Computed values

[MS1] Cd2MgS2Te (P3m1): E_form = -0.80 eV per atom
[AM05] Au2MgSiSe2Te2 (No. 5): E_form = -0.23 eV per atom
[DFT-HSE06] BiSF (P63mc) (remark: doubtful: it includes the strain energy of another functional's geometry): E_form = -1.23 eV per atom
[DFT-PBEsol] MnNi5 (P-6m2): E_form = 0.03 eV per atom
[revTPSS] Pb2AlTaO6 (No. 225): E_form = -2.25 eV per atom
[rVV10] VGe2I6 (No. 12): E_form = -0.74 eV per atom
[DFT-HSE06] SrMgAl4 (No. 191): E_form = -0.15 eV per atom
[DFT-r2SCAN] CoGaSn (No. 216): E_form = -0.03 eV per atom
[DFT-r2SCAN] LiHg2TlS4 (No. 121): E_form = -0.51 eV per atom
[DFT-PBEsol] TiSnS4 (P2221): E_form = -0.68 eV per atom
[AM05] TaNbAgNi (No. 99): E_form = 0.07 eV per atom
[vdW-DF-C09] Ta2Ni3Rh (No. 166): E_form = -0.30 eV per atom
[MS-PBEl] La2O (No. 186): E_form = -1.70 eV per atom
[DFT-PBEsol] CuIn3P2Se2 (No. 115): E_form = -0.30 eV per atom
[DFT (LDA)] In4GaSb5 (No. 82) (remark: doubtful: it includes the strain energy of another functional's geometry): E_form = -0.08 eV per atom
[DFT-HSE06] Pb3CdS4 (No. 47): E_form = -0.56 eV per atom
[DFT-r2SCAN] silver orthophosphate (No. 164) (remark: doubtful: it includes the strain energy of another functional's geometry): E_form = -1.22 eV per atom; vs experimental value: Ag3PO4 (P-43n): formation enthalpy -988.31 kJ/mol
[r2SCAN-L] Zr2S3Te (No. 156) (remark: doubtful: it includes the strain energy of another functional's geometry): E_form = -1.55 eV per atom
[MACE-MPA-0 (machine-learned potential)] Y2In2AlN5 (No. 166): E_form = -0.73 eV per atom
[r2SCAN+rVV10+SOC] Sn3Si5 (R3m): E_form = 0.16 eV per atom
[PET-OMAD-S (machine-learned potential)] GaAl4N5 (No. 44): E_form = -1.30 eV per atom
[DFT-PBEsol] LaIrIn2 (Cmcm): E_form = -0.58 eV per atom
[SCAN+rVV10] Mg5SSeTe3 (No. 160): E_form = -1.16 eV per atom
[DFT (LDA)] Fe2Pd (No. 65): E_form = 0.12 eV per atom
[PET-OMat-S (machine-learned potential)] InGa3P3As (No. 160): E_form = -0.31 eV per atom
[DFT-r2SCAN] PtAu (No. 129): E_form = 0.03 eV per atom
[DFT-r2SCAN] AgHg2InSe4 (No. 121): E_form = -0.39 eV per atom
[vdW-DF-cx] iron(III) tantalate (No. 22): E_form = -2.40 eV per atom
[DFT (LDA)] HfMoB2 (Amm2): E_form = -0.78 eV per atom
[DFT-HSE06] BaSrBiSbO6 (No. 8): E_form = -2.03 eV per atom
[MACE-MPA-0 (machine-learned potential)] NbTaV (No. 74): E_form = 0.06 eV per atom
[r2SCAN+SOC] Nb3Cu2AuZn6 (Cmmm): E_form = -0.14 eV per atom